Computed values

| Formula | Space group | System | Method | Remark | Result |
|---|---|---|---|---|---|
| Zn3Al2Ge3N8 | Cmm2 | - | DFT-LDA | - | density of states within about 0.4 eV of the Fermi energy 0.026 states/eV per atom |
| RbSmMnS3 | Cmcm | - | GGA-PBE | - | cell parameter a 4.107 Å; b-axis lattice constant 14.88 Å; c-axis length 10.90 Å |
| AuHgGe8 | C222 | - | r²SCAN | doubtful | electronic density of states at the Fermi level N(E_F) 0.323 states/eV per atom |
| NbWTaSi6 | I4mm | - | PET-OMat-S (machine-learned potential) | - | mean atomic volume 14.4 A^3/atom |
| ordered Al0.25Ga0.75Sb | P-43m | +1.2% uniaxial strain along [111] | PBE+D3(BJ) | - | calculated bandgap 0.00 eV |
| Sr2Ag5Zn5 | P6mm | +1.5% biaxial strain in the (0001) plane, other dimensions held | GGA-PBE | - | mean nearest-neighbour distance 2.807 Å; distance from strontium to the closest atom in its first coordination shell 3.363 Å; longest center-to-vertex distance in the Sr coordination polyhedron 3.695 Å |
| SnPbSi4Ge6 | C222 | - | SevenNet-l3i5 (machine-learned potential) | - | mean atomic volume 24.7 A^3/atom |
| CrMoN2 | P4/mmm | - | PET-OMat-S (machine-learned potential) | - | lowest zone-center optical phonon frequency (negative if imaginary) -223.5 cm⁻¹ |